ordered Hf0.75Zr0.25O2 (space group Amm2, no. 38), neutral vacant O site (site 3 of 6), 24-atom cell | HSE06@PBE | theoretical max. energy gap near E_F 3.488 eV | theoretical energy gap between occupied and unoccupied states 2.216 eV
Al3PAsSb (space group P3m1, no. 156) | DFT-LDA | theoretical max. energy gap near E_F 0.395 eV | theoretical energy gap between occupied and unoccupied states 0.395 eV
BeZnO2 (space group P3m1, no. 156), Cu substituting for Be, 1 in 9 | PBE0 (remark: doubtful) | theoretical max. energy gap near E_F 3.294 eV
TiGeO4 (space group P-421m) | HSE06 hybrid DFT | theoretical max. energy gap near E_F 3.238 eV | theoretical energy gap between occupied and unoccupied states 3.238 eV
InGa2Al3N6 (space group Pm, no. 6), neutral vacant Al site (site 2 of 3), 24-atom cell | DFT (PBEsol) (remark: doubtful: the moment doesn't fit the electron count, so bands are partly filled on this k-mesh) | theoretical max. energy gap near E_F 0.906 eV | theoretical energy gap between occupied and unoccupied states 0.000 eV
Sb2Te3 (space group Pnma), neutral Sb vacancy (7-fold site), 40-atom cell | PBEsol+D3(BJ) | theoretical max. energy gap near E_F 0.268 eV | theoretical energy gap between occupied and unoccupied states 0.000 eV [lab value: Sb2Te3 (phase not stated): band gap = 0.3 eV (approximate value, p-type)]
HfSSe (space group Cm, no. 8), neutral vacant Hf site (next to 3 S and 3 Se), 27-atom cell | HSE06@PBE | theoretical max. energy gap near E_F 1.857 eV | theoretical energy gap between occupied and unoccupied states 1.857 eV
rutile GeO2 (space group P42/mnm), neutral Li interstitial, 24-atom cell | DFT (PBE) | theoretical max. energy gap near E_F 1.321 eV | theoretical energy gap between occupied and unoccupied states 0.000 eV [lab value: undoped GeO2 (rutile, P42/mnm): band gap = 4.68 eV]